Simulation summary

bare RuAl(110), ordered monolayer of the phosphonic acid C4H11O3P (R-PO(OH)2 → RPO3* + H2, R = butyl), 3.19 molecules per nm², 2 per cell; BEEF-vdW on rev-vdW-DF2 geometries (remark: not checked against measurements; r2SCAN+rVV10's magnetism here may be an artefact; the molecules pull a cation off the surface, and may etch it); energy of reaction per attached molecule starting from the unfunctionalised substrate and the gas (negative if downhill): -2.40 eV